1. the reaction CH3OH* → CH2OH* + H* on Ir(111) precovered with 2.9 PF3 per nm², 1.03 nm² cell: rev-vdW-DF2 (remark: not checked against measurements) energy of reaction with all species adsorbed separately -0.19 eV